Task: estimate the ωB97M-V//r2SCAN+rVV10 result for the reaction [C4H9O3P]H* + HfI4 → [C4H9O3P]HfI3* + HI at a full inhibitor layer of butylphosphonic acid (bound by BuPO3H2 + OH* → PC4H10O3* + H2O; 3.4 per nm²) on a-SiO₂ with a surface OH coverage of 4.1 per nm² (1.45 nm² cell) (remark: not checked against measurements; one patch of a glass that a learned potential made; the slab has a lower form).
Answer: ETS relative to the separated reactants -1.77 eV and barrier height measured from the adsorbed state 0.36 eV